DFT results

Formula	Symmetry	System	Theory	Remark	Highest-frequency Γ mode without LO–TO splitting [cm-1]
AgAu4In	#12	+1.6% strain along [001], no Poisson relaxation	PET-OMAD-S (machine-learned potential)	without LO-TO splitting	148
HfNiP	#187	biaxially strained by -1.2% in the (0001) plane	DFT (r2SCAN)	without LO-TO splitting	468
BeHg2Cd2S5	Imm2	-	hybrid DFT (HSE06)	without LO-TO splitting	507
Ga2InN4Sb	#160	-	SevenNet-l3i5 (machine-learned potential)	without LO-TO splitting	627
LaNiSn	#129	-	DFT-PBEsol	without LO-TO splitting	202
InAl2PAs2	P3m1	+1% uniaxial strain along [0001]	DFT (r2SCAN)	without LO-TO splitting	416
LiAlO2 (lithium aluminium oxide)	#122	-	hybrid DFT (HSE06)	without LO-TO splitting	773
CuGaMg4	#97	-	hybrid DFT (HSE06)	without LO-TO splitting	251
Sr2Zn3Ge	Pmm2	-	PET-OMat-S (machine-learned potential)	without LO-TO splitting	198
kesterite Ag2S4SiZn	-	uniaxial strain ε = -0.8% along [110]	HISS	without LO-TO splitting	524
MnCo2Ga3	P4/mmm	-3.6% biaxial strain in the (110) plane, other dimensions held	DFT (r2SCAN)	without LO-TO splitting	287
Zr3N4	R-3m	+1.6% biaxial strain in the (0001) plane	DFT-PBEsol	without LO-TO splitting	659
BiCu4In4Sb3	#215	-	DFT (r2SCAN)	without LO-TO splitting	151
Cd2O6SbY	#146	-	DFT (r2SCAN)	without LO-TO splitting	711
Ba2Ga	I4/mmm	-	DFT (r2SCAN)	without LO-TO splitting	106
KAuF6 (potassium hexafluoroaurate(V))	#148	-	SevenNet-0+D3(BJ) (machine-learned potential)	without LO-TO splitting	554
Ta5Cr	C2/m	+2% uniaxial strain along [001], other dimensions held	DFT (r2SCAN)	without LO-TO splitting	229
Hf2Si (dihafnium silicide)	#140	biaxially strained by -1.2% in the (001) plane	PET-OMAD-S (machine-learned potential)	without LO-TO splitting	341
Br6RhSc	#5	-	HSE06+D3	without LO-TO splitting	279
InN2Sc	#10	-	DFT-PBEsol	without LO-TO splitting	597
AgLa2	#123	-	hybrid DFT (HSE06)	without LO-TO splitting	97
Ga2PtRh3	#164	-	PET-OMat-S (machine-learned potential)	without LO-TO splitting	213
Al3AsP2	#31	-	GFN1-xTB (tight binding)	without LO-TO splitting	423
AsGa3InNP2	#25	biaxially strained by +1.5% in the (001) plane	MACE-MPA-0 (machine-learned potential)	without LO-TO splitting	443
Ag6AsPS8	#6	uniaxial strain ε = -0.8% along [100]	DFT (r2SCAN)	without LO-TO splitting	515
Cd2MgS3	#156	-	CAM-B3LYP	without LO-TO splitting	383
AuCu4Sn	#216	-	DFT (r2SCAN)	without LO-TO splitting	311
AtPZn2	#122	-	DFT-PBEsol	without LO-TO splitting	403
AsBaO6Sb	#149	at 8 gigapascals	DFT-PBEsol	without LO-TO splitting	716
MnAlF5	Immm	+1.6% biaxial strain in the (100) plane	DFT-PBEsol	without LO-TO splitting	690
SeTeZn2	#123	-	DFT-PBEsol	without LO-TO splitting	158
B11 AgTi	#129	+2.4% strain along [110], no Poisson relaxation	EAM (force field)	without LO-TO splitting	250